IrTe₇Br₇ (P-1) | r2SCAN+rVV10 | mean Bader basin volume (Ir): 20.2 Å³ | mean Bader basin volume (Te): 28.6 Å³ | mean Bader basin volume (Br): 34.9 Å³
Sc₂CuAl (Amm2) | r²SCAN | net moment: 0.1 μB/atom
Fe₆CN (R-3) | r²SCAN | reflectance (450 nm): 51 % | reflectance (550 nm): 55 % | reflectance (633 nm): 55 % | reflectance (650 nm): 55 %
Ti6Sn2ON (C2/m), 119Sn Mössbauer spectrum | r²SCAN | isomer shift against CaSnO3 or SnO2 (Sn): 1.58 mm/s | quadrupole splitting (Sn): -0.58 mm/s | field gradient Vzz (Sn): 7.04 ×10²¹ V/m² | field gradient's asymmetry (Sn): 0.03